DFT results

1. Si(001) 2×1 surface without co-adsorbates, reaction SnH2* → SnH* + H* (decomposition of an adsorbed fragment; the group's H moves to a surface Si atom that is two bonds from its site) bridging the two atoms of one dimer (Si and Si), 2.36 nm² simulation cell: HSE06-D3(BJ)//r²SCAN+rVV10 (remark: not checked against measurements; the path was followed in a higher electronic state) energy change of the reaction -0.57 eV
2. free pair of neutral hafnium and gold atoms, lowest-lying state found, classical elastic scattering, repulsive part of the interaction, Au initially at rest, vs. Hf lab kinetic energy: scalar-relativistic r²SCAN (remark: not checked against measurements) nuclear stopping power per unit atomic number density at 191 eV 511 eV Å², nuclear stopping power per unit atomic number density at 572 eV 1030 eV Å², nuclear stopping power per unit atomic number density at 1906 eV 2070 eV Å², nuclear stopping power per unit atomic number density at 5719 eV 3680 eV Å²
3. one Sc atom on free-standing monolayer 1H-WSe2 with two Se vacancies, one in each face and as close as they can be, at the transition state for passing through: r²SCAN+rVV10 deformation energy of the sheet 4.16 eV
4. 5-layer stack of WS2 in AbA BcB CbC BcB CaC stacking, atomic planes listed from the bottom, A/B/C for anions and a/b/c for cations: r²SCAN+rVV10 (remark: not checked against measurements) average electrostatic potential at the atoms of layer 2 relative to those of layer 1 (layers numbered from the bottom) -47.1 mV, interlayer electron transfer from layer 1 up to layer 2 1.66 ×10¹² cm⁻², average electrostatic potential at the atoms of layer 3 relative to those of layer 2 (layers numbered from the bottom) -0.3 mV, interlayer electron transfer from layer 2 up to layer 3 -0.02 ×10¹² cm⁻², average electrostatic potential at the atoms of layer 4 relative to those of layer 3 (layers numbered from the bottom) 0.0 mV, interlayer electron transfer from layer 3 up to layer 4 -0.03 ×10¹² cm⁻²
5. the gas-phase reaction Ti(NiPr2)(OMe)3 → Ti(NHiPr)(OMe)3 + propene: PBE0-D3(BJ) (remark: not checked against measurements) one-step activation enthalpy at 298 K 274.3 kJ mol⁻¹, entropy change from reactants to transition state at 298 K and 1 bar, one step -12 J/(mol K)
6. substitutional F at the O site in a-InGaZnO with In:Ga:Zn = 1:4:1, on a threefold O site with Ga neighbors at 1.88, 1.89 and 2.00 Å in the pristine host, Fermi energy at the conduction band edge, with respect to ½F2 and ½O2: HSE06 (relaxed in HSE06) (remark: a learned potential made the glass; not checked against measurements; one site in one model; may include the glass's own relaxation; includes a lasting rearrangement of the glass) formation energy in charge state +1 -0.32 eV
7. otherwise H-saturated Si(001)(2×1), reaction SiH4(g) → SiH3* + H* (dissociative adsorption) at the two atoms of one dimer (bare Ge and bare Ge), 2.36 nm² simulation cell: RPBE//r²SCAN+rVV10 (remark: not checked against measurements) reactant adsorption energy (negative if bound) 0.07 eV, E(product) − E(separated reactants) -1.14 eV
8. cubic TiN (Fm-3m), isotropic in-plane tensile strain, (111) orientation, out-of-plane lattice spacing optimized: r²SCAN lowest Christoffel eigenvalue ρv² over all propagation directions (6% biaxial strain) 133.6 GPa, lowest Christoffel eigenvalue ρv² over all propagation directions (8% biaxial strain) 101.2 GPa